Computed values

A surface Al atom (bonded to 3 N, and to O of the adsorbate; 1.9 Å below the adsorbate-free surface's top heavy atom) beside reacted CO2 (turned into CH2NO2 (with NH2 from the slab, on Al)) on AlN(0001), with NH2 on three in four of the top Al atoms and NH3 on the rest (coverage 1.00 per nm²) was studied in r2SCAN ΔSCF on r2SCAN+rVV10 geometries (remark: its lab check passed, but had no case like this; the slab has an unscreened polarization field; other products may be lower), where its relaxation contribution to the Al 2p3/2 chemical shift with respect to the substrate peak equals 0.21 eV.